According to r2SCAN+rVV10, TlNiCl3 (P63/mmc) has a formation energy from the elements of -1.18 eV/atom.
At the r2SCAN+rVV10 level, La2MoO6 (I-42m) shows a formation energy from the elements of -3.12 eV/atom.
At the DFT (r2SCAN) level, ordered MnCu2Ga0.5Al0.5 (P4/mmm) shows a formation energy from the elements of -0.18 eV/atom.
At the DFT (r2SCAN) level, ordered CoGe0.5Si0.5 (P21) shows a formation energy from the elements of -0.22 eV/atom.
According to DFT (PBE), Mn2TeO6 (P-31c) has a formation energy from the elements of -1.26 eV/atom.
At the r2SCAN+D4 level, Ag2TeBr6 (R-3) shows a formation energy from the elements of -0.42 eV/atom.
According to r2SCAN+U, SrMn2O4 (P21/m) has a formation energy from the elements of -2.40 eV/atom.
At the DFT (r2SCAN) level, CoZnAl (Fdd2) shows a formation energy from the elements of -0.18 eV/atom.
At the r2SCAN+rVV10 level, RbPbCl3 (Cmcm) shows a formation energy from the elements of -1.80 eV/atom.
At the DFT (PBE) level, pyrite-type SiP2 (Pa-3) shows a formation energy from the elements of -0.14 eV/atom.
According to r2SCAN+U+rVV10, Rb2CrMoCl6 (C2/c) has a formation energy from the elements of -1.64 eV/atom.
At the r2SCAN+rVV10 level, Tc3S2Br5 (R3) shows a formation energy from the elements of -0.60 eV/atom.